Computed values

Compound, Symmetry, Case, Functional, Remark, Result
GaAlNSb, Pmm2, -, MS2, -, density of states within about 0.2 eV of the Fermi level 0.237 states/eV per atom; mean Fermi velocity 8.653 10⁵ m/s
Hf2TiN3, I4/mmm, -, WC, -, density of states within about 0.2 eV of the Fermi level 0.338 states/eV per atom
MgHgF3, Pm-3m, -, LDA, -, density of states within about 0.2 eV of the Fermi level 0.428 states/eV per atom
CoAl3, Pm-3m, "+3% [111] uniaxial strain, lateral dimensions fixed", PBE, -, "density of states within about 0.2 eV of the Fermi level 0.393 states/eV per atom; mean Fermi velocity 5.340 10⁵ m/s; energy relative to the unstrained cell 7.524 meV/atom; uniaxial stress, positive in tension 5.372 GPa"
KGeAsCl2, P-6m2, at 4.5 gigapascals, PW91, -, density of states within about 0.2 eV of the Fermi level 1.049 states/eV per atom
InAlO3, Pm-3m, -, PBE, -, density of states within about 0.2 eV of the Fermi level 0.268 states/eV per atom
PdAu, R-3m, -, WC, -, density of states within about 0.2 eV of the Fermi level 0.648 states/eV per atom; mean Fermi velocity 5.170 10⁵ m/s
In3Ge, Fm-3m, -, LDA, "doubtful: the k-mesh, or the interpolation on it, may be too coarse", density of states within about 0.2 eV of the Fermi level 0.378 states/eV per atom; mean Fermi velocity 12.17 10⁵ m/s